Formula, Symmetry, System, Functional, Surface formation energy [J m-2]
(110)-oriented orthorhombic zinc nickel oxide Zn₂NiO₄ surface, Imma, "top layer half a layer of Zn, then ZnNiO₄", r²SCAN, 1.0
Na3Ca3GaP4, P63mc, "(11-20) surface, ending in Na (out of NaCaP) over CaP (out of NaCaP) and NaCaGaP2", r²SCAN, 0.6